Calculated properties

crystal & symmetry & method & result \\
\hline
Zr$_4$Mn$_4$Si$_7$ & I4/mmm & DFT-r2SCAN & magnetization M 0.00 μB per atom \\
Y$_2$MgPtO$_6$ & R3 & DFT-r2SCAN & average Y Bader charge 2.24 e; average Mg Bader charge 1.76 e; average Pt Bader charge 1.55 e; average O Bader charge -1.30 e \\
Na$_2$CrBr$_4$ & C2/m & r2SCAN+U+rVV10 & minimum Cr–Br interatomic distance 2.57 Å; minimum Na–Br interatomic distance 2.88 Å \\
InUBr$_6$ & R-3 & r2SCAN+U & magnetization M 0.00 μB per atom \\
Sc$_5$Co$_4$Si$_{10}$ & P4/mbm & DFT-r2SCAN & bare conduction-electron plasma energy E$_p$ 2.99 eV; minimum unscreened ħω_p over polarizations 1.89 eV; lowest-energy plasmon 18.99 eV; percentage of solar radiation absorbed by an opaque slab 47 %; luminous transmittance of a 10 nm thick film 26 %; energy width ΔE of the hyperbolic window 0.00 eV \\
La3Pd2Pt7 & R-3m & DFT-r2SCAN & CIELAB lightness L* 81; a* coordinate in CIELAB color space 1; CIELAB b* 4; C*$_{ab}$ 4 \\
SrIr & P63/mmc & DFT-r2SCAN & worst-axis ρ$_{0λ}$ 132 ×10⁻¹⁶ Ω m² \\
AuIn$_2$Se$_4$ & I-4 & r2SCAN+rVV10 & imaginary part of the dielectric constant due to interband transitions at 3 eV 5.1; imaginary part of the dielectric constant due to interband transitions at 5 eV 8.3 \\
AsCl$_3$ & P2$_1$2$_1$2$_1$ & r2SCAN+rVV10 & electron effective mass along b 0.74 mₑ; electron effective mass along a 1.2 mₑ; electron effective mass along [001] 4.5 mₑ \\
Hf$_2$Cu$_2$Zn$_{15}$ & R-3m & DFT-r2SCAN & reflectivity (450 nm) 52 %; reflectivity (550 nm) 53 %; reflectivity (633 nm) 55 %; reflectivity (650 nm) 54 % \\
Rb$_2$KGaBi$_2$ & Ibam & DFT-HSE06 & calculated band gap E$_g$ 0.60 eV \\
AgAu$_4$Zn$_7$ & P-1 & DFT-r2SCAN & volume per atom 16.2 Å³ per atom \\
Ni$_{12}$SnGe$_3$ & P4/mmm & DFT-r2SCAN & volume per atom 11.4 Å³ per atom \\
Y2InAl2 & Cmmm & DFT-r2SCAN & bare conduction-electron plasma energy E$_p$ 3.54 eV; minimum unscreened ħω_p over polarizations 3.13 eV; lowest-energy plasmon 13.65 eV; percentage of solar radiation absorbed by an opaque slab 45 %; luminous transmittance of a 10 nm thick film 22 %; energy width ΔE of the hyperbolic window 0.00 eV \\
C$_{15}$H$_{18}$N$_2$O & P-1 & r2SCAN+rVV10 shifted to the HSE06 gap & direct absorption edge (α = 1 μm⁻¹) 3.84 eV; calculated offset of the absorption onset above the band gap 0.05 eV; direct absorption edge (α = 10 μm⁻¹) 4.08 eV; direct-transition absorption coefficient α(589 nm) 0.00 per μm; ideal solar cell efficiency η (thickness L = 0.5 μm, direct absorption) 0.2 % \\
Au$_3$GaBi$_2$ & Imm2 & DFT-r2SCAN & stiffness coefficient c$_{44}$ 10.7 GPa; stiffness coefficient c$_{55}$ 34.2 GPa; stiffness coefficient c$_{66}$ 16.2 GPa \\